First-principles data

amorphous Al2O3 with 7.2 OH per 100 Å² of surface, isopropoxodimethylaluminium adsorbed on a full inhibitor layer of acetic acid (bound by AcOH + OH* → C2H3O2* + H2O; 5.4 per nm²), less one molecule per cell,, slab cell with a surface area of 1.11 nm² | rev-vdW-DF2//r2SCAN+rVV10 (remark: not checked against measurements; one patch of a glass that a learned potential made; the reference layer relaxed to a lower form; the slab has a lower form) | non-dissociative adsorption energy (negative if bound) -1.40 eV
amorphous SiO2 with 4.1 OH per 100 Å² of surface, (1-ethyl-1,4-cyclohexadiene)(ethylbenzene)ruthenium adsorbed on a full inhibitor layer of acetic acid (bound by AcOH + OH* → C2H3O2* + H2O; 3.4 per nm²), less one molecule per cell,, slab cell with a surface area of 1.45 nm² | r2SCAN+rVV10 (remark: not checked against measurements; crowded by its periodic images; one patch of a glass that a learned potential made; the slab has a lower form) | non-dissociative adsorption energy (negative if bound) -0.81 eV
bare Ru(0001), trihydrido(trimethylamine)aluminium adsorbed, 1.01 nm² cell | RPBE//r2SCAN+rVV10 (remark: not checked against measurements) | non-dissociative adsorption energy (negative if bound) -2.95 eV
bare copper(111), tetrakis(dimethylamido)hafnium adsorbed on a full inhibitor layer of 1,3-dimethylimidazol-2-ylidene (bound by IMe → C5H7N2* + ½ H2; 3.4 per nm²), slab cell with a surface area of 1.48 nm² | rev-vdW-DF2//r2SCAN+rVV10 (remark: not checked against measurements) | non-dissociative adsorption energy (negative if bound) -0.61 eV
amorphous Si3N4 surface with 4.3 NH2 nm⁻² and 4.3 NH nm⁻², H2O adsorbed on a full inhibitor layer of CF3COOH (bound by CF3COOH + NH2* → C2O2F3* + NH3; 3.4 per nm²), slab cell with a surface area of 1.16 nm² | rev-vdW-DF2//r2SCAN+rVV10 (remark: r2SCAN+rVV10 missed its lab check on layers' densities and losses; one patch of a glass that a learned potential made; the slab has a lower form) | non-dissociative adsorption energy (negative if bound) -0.57 eV
amorphous HfO2 with 6.7 OH per nm², bis(cyclopentadienyl)dimethylhafnium adsorbed on a full inhibitor layer of bis(dimethylamino)dimethylsilane (bound by SiMe2(NMe2)2 + H* → SiC4H12N* + C2H7N; 1.7 per nm²), 1.19 nm² cell | ωB97M-V//r2SCAN+rVV10 (remark: not checked against measurements; one patch of a glass that a learned potential made) | non-dissociative adsorption energy (negative if bound) -0.76 eV
bare tungsten(110), MoCl5 adsorbed on a full inhibitor layer of benzenethiol (bound by PhSH → C6H5* + S* + ½ H2; 2.0 per nm²), slab cell with a surface area of 1.48 nm² | optB88-vdW//r2SCAN+rVV10 (remark: not checked against measurements; the inhibitors move aside, over an unknown barrier) | non-dissociative adsorption energy (negative if bound) -1.80 eV
AlN(0001) with θ(NH2) = 0.75 and θ(NH3) = 0.25 per top-layer Al atom, acetylacetone (enol) adsorbed, slab cell with a surface area of 1.00 nm² | HSE06-D3(BJ)//r2SCAN+rVV10 (remark: not checked against measurements; the polar slab has an unscreened field) | non-dissociative adsorption energy (negative if bound) -0.58 eV
amorphous MoO3, OH coverage 4.1 nm⁻² (native MoOx model), MoO2Cl2 adsorbed, slab cell with a surface area of 1.46 nm² | optB88-vdW//r2SCAN+rVV10 (remark: not checked against measurements; one patch of a glass that a learned potential made) | non-dissociative adsorption energy (negative if bound) -0.94 eV
amorphous Ta2O5 with 4.7 OH per 100 Å² of surface, bis(dimethylamino)dimethylsilane adsorbed, slab cell with a surface area of 1.27 nm² | r2SCAN+rVV10 (remark: not checked against measurements; one patch of a glass that a learned potential made; the slab has a lower form) | non-dissociative adsorption energy (negative if bound) -1.42 eV
TiN(111), with a full layer of O in the places of the next N, and H on one O in three, dichlorobis(cyclopentadienyl)hafnium adsorbed, 0.93 nm² cell | RPBE//r2SCAN+rVV10 (remark: not checked against measurements) | non-dissociative adsorption energy (negative if bound) 0.13 eV